## amorphous Ga2O3, Ga atom (bonded to 4 O; to 5 O without the defect; 2.21 Å from the defect) at an O vacancy holding one H (charge +1; as H on metal; the missing O was bonded to 3 Ga; nearest metals Ga at 1.9 Å, Ga at 2.2 Å, Ga at 2.2 Å, Ga at 3.2 Å and Ga at 3.4 Å)
LAK on r2SCAN geometries results
remark: such values missed their lab check; a learned potential made the glass
⁷¹Ga quadrupole coupling constant (C_Q): -30.9 MHz

## formation of [TeOF(OH)2]⁻ from aqueous [TeF(OH)3(H2O)] with release of H2O and H⁺
PBE0-D3(BJ)/SMD//B3LYP-D4 with no outer waters and a literature proton hydration energy results
remark: the same calculation in ωB97M-V/SMD missed its lab check; the method's mean absolute error on like measurements is 4.1 log units
pKa value at 25 °C: 7.2

## single Sb atom adsorbed at a close-packed step of W(110)
transition-state theory on PBEsol with r2SCAN+rVV10's prefactor results
remark: the same calculation in r2SCAN+rVV10 missed its lab check on barriers; the prefactor is assumed, and may be tenfold off
exchange-mediated step-descent rate per path, 25 °C: 2.9e-16 s⁻¹
exchange-mediated step-descent rate per path, 100 °C: 1.1e-10 s⁻¹
exchange-mediated step-descent rate per path, 250 °C: 0.00027 s⁻¹
exchange-mediated step-descent rate per path, 400 °C: 0.94 s⁻¹

## Ru substituting for Ni at the coincidence interface of NiAl(110) with Ru(0001), energetically most stable site, one solute per 0.93 nm², matched 8:15 in surface cells, 30° rotated, Ru at -0.2% and -2.2% strain
r2SCAN results
remark: an idealized interface, with no sites tried inside the Ru
r_min(Ru–Al) measured from the solute: 2.50 Å
r_min(Ru–Ni) measured from the solute: 2.86 Å
Q_Bader(Ru solute): -3.16 e
V_Voronoi of the Ru solute: 12.2 Å3

## cubic HfC (Fm-3m), diffusion of interstitial ruthenium
RPBE on r2SCAN geometries results
remark: not checked against measurements
migration barrier in all three dimensions: 0.81 eV
transition-state solution energy of Ru, highest saddle, vs. elemental bulk Ru: 9.15 eV

## bare GaAs(110) surface, surface Ga atom (bonded to 3 As, and to C of the adsorbate; 0.3 Å below the adsorbate-free surface's top heavy atom) beside intact adsorbed hexafluorobutadiene, coverage 0.74 × 10¹⁴ cm⁻²
PBEsol ΔSCF on r2SCAN+rVV10 geometries results
remark: its lab check passed, but had no case like this; its calibration, in a metal, may not carry over
BE(Ga 2p3/2) relative to E_vac of the surface prior to adsorption (single-line experimental calibration): 1121.53 eV

## single Au adatom at an A step (with a square microfacet) of Zr(0001)
r2SCAN+rVV10 results
remark: the slab's magnetism may be an artefact
energy at the lower step edge relative to the terrace: -0.505 eV

## an NbOI2-type monolayer of HfOBr2, in a form with no polar shift, on its own relaxed lattice
r2SCAN+rVV10 results
remark: not checked against measurements; it has no polar well
energy relative to the polar phase: 0.0 meV per 8-atom cell